DFT results

crystal  symmetry  system  method  remark  enthalpy of formation [eV/atom]
cadmium gallium tantalum arsenide Cd$_2$GaTaAs$_4$  #25  -  PET-OMat-S (machine-learned potential)  -  -0.04
cadmium tin antimonide CdSnSb$_2$  #160  -  SevenNet-l3i5 (machine-learned potential)  -  -0.02
Zr3Al  Pm-3n  -  PBE  doubtful: it includes the strain energy of another functional's geometry  -0.24
Ni$_3$RuGe$_2$Si$_2$  #6  -  PBE  -  -0.38
hafnium niobium nitride Hf$_2$Nb$_3$N$_5$  #166  -  PW91  doubtful: it includes the strain energy of another functional's geometry  -1.51
zirconium manganese cobalt telluride Zr$_{12}$MnCoTe$_4$  #189  -  LDA  -  -0.61
intermetallic CeNi$_4$Pb  #65  -  rSCAN  doubtful: it includes the strain energy of another functional's geometry  -0.18
intermetallic ReMnAl$_2$Pb$_2$  #115  -  rSCAN  doubtful: it includes the strain energy of another functional's geometry  0.13
lead bismuth niobium oxide Pb$_2$BiNbO$_6$  #25  -  PBEsol  -  -1.71
gallium aluminum phosphide GaAlP$_2$  #156  -  PBE  -  -0.52
magnesium zinc oxide MgZnO$_2$  #156  -  PBEsol  -  -2.06
K$_3$Sb$_2$Cl$_9$  #150  -  r²SCAN  doubtful: it includes the strain energy of another functional's geometry  -1.54
strontium yttrium cobalt oxide SrYCo$_4$O$_7$  #5  -  PBE+U  -  -2.10
TiTaNbC3  P-3m1  P-3m1 order with 33% unlike pairs  PBE  doubtful: it includes the strain energy of another functional's geometry  -0.77
SnCS4  No. 12  -  PBE  -  0.13
Sn$_2$TiS$_3$Se$_3$  #156  -  PBE+D3(BJ)  -  -0.68